Calculations on tetragonal Ca<sub>2</sub>Ni<sub>3</sub>IrSb<sub>4</sub> (No. 115) with r2SCAN yield a plasma frequency ω<sub>p</sub> of 3.86 eV, a root-mean-square Fermi velocity of 4.23 ×10⁵ m/s, a figure of merit ρ<sub>0λ</sub> of 15.9 ×10⁻¹⁶ Ω m², a min. plasma freq. of 3.05 eV, a plasma frequency along the direction where it is highest of 4.21 eV and an electrical resistivity times electron mean free path (ρ·λ) for transport along the best axis of 13.1 ×10⁻¹⁶ Ω m². With r2SCAN, we obtain for hexagonal URhIn (No. 189) a plasma frequency ω<sub>p</sub> of 1.48 eV, a root-mean-square Fermi velocity of 1.31 ×10⁵ m/s, a figure of merit ρ<sub>0λ</sub> of 33.4 ×10⁻¹⁶ Ω m², a min. plasma freq. of 1.37 eV, a plasma frequency along the direction where it is highest of 1.67 eV and an electrical resistivity times electron mean free path (ρ·λ) for transport along the best axis of 28.7 ×10⁻¹⁶ Ω m². Calculations on tetragonal BaSr<sub>2</sub>CaPt (No. 123) with r2SCAN yield a plasma frequency ω<sub>p</sub> of 2.79 eV, a root-mean-square Fermi velocity of 4.57 ×10⁵ m/s, a figure of merit ρ<sub>0λ</sub> of 30.7 ×10⁻¹⁶ Ω m², a min. plasma freq. of 2.73 eV, a plasma frequency along the direction where it is highest of 2.92 eV and an electrical resistivity times electron mean free path (ρ·λ) for transport along the best axis of 27.2 ×10⁻¹⁶ Ω m². With r2SCAN, we obtain for hexagonal Y<sub>3</sub>IrPt<sub>2</sub>Sn<sub>3</sub> (No. 189) a plasma frequency ω<sub>p</sub> of 3.62 eV, a root-mean-square Fermi velocity of 5.37 ×10⁵ m/s, a figure of merit ρ<sub>0λ</sub> of 20.8 ×10⁻¹⁶ Ω m², a min. plasma freq. of 3.08 eV, a plasma frequency along the direction where it is highest of 4.51 eV and an electrical resistivity times electron mean free path (ρ·λ) for transport along the best axis of 13.8 ×10⁻¹⁶ Ω m². With r2SCAN, we obtain for cubic VMnRuIr (No. 216) a plasma frequency ω<sub>p</sub> of 2.50 eV, a root-mean-square Fermi velocity of 3.46 ×10⁵ m/s and a figure of merit ρ<sub>0λ</sub> of 28.2 ×10⁻¹⁶ Ω m². Calculations on monoclinic Ti<sub>6</sub>MoIn<sub>5</sub> (No. 12) with r2SCAN yield a plasma frequency ω<sub>p</sub> of 1.64 eV, a root-mean-square Fermi velocity of 1.78 ×10⁵ m/s, a figure of merit ρ<sub>0λ</sub> of 35.8 ×10⁻¹⁶ Ω m², a min. plasma freq. of 1.33 eV, a plasma frequency along the direction where it is highest of 1.82 eV and an electrical resistivity times electron mean free path (ρ·λ) for transport along the best axis of 31.7 ×10⁻¹⁶ Ω m². Calculations on orthorhombic ZrTiNb<sub>14</sub> (No. 65) with r2SCAN yield a plasma frequency ω<sub>p</sub> of 5.92 eV, a root-mean-square Fermi velocity of 4.08 ×10⁵ m/s, a figure of merit ρ<sub>0λ</sub> of 6.36 ×10⁻¹⁶ Ω m², a min. plasma freq. of 5.16 eV, a plasma frequency along the direction where it is highest of 6.95 eV and an electrical resistivity times electron mean free path (ρ·λ) for transport along the best axis of 4.62 ×10⁻¹⁶ Ω m². With r2SCAN, we obtain for cubic SrLaAgIn (No. 216) a plasma frequency ω<sub>p</sub> of 3.97 eV, a root-mean-square Fermi velocity of 4.72 ×10⁵ m/s and a figure of merit ρ<sub>0λ</sub> of 16.8 ×10⁻¹⁶ Ω m².